Computed values

HSE06 on r2SCAN geometries run on amorphous InGaZnO4 quenched at 270 K/ps, In atom (bonded to 6 O at 2.06 to 2.52 Å), quenched structure 8, no defects (remark: such values missed their lab check, which had only other elements; a learned potential made the glass) finished: ¹¹⁵In quadrupole coupling C_Q (eQV_zz/h) = 233 MHz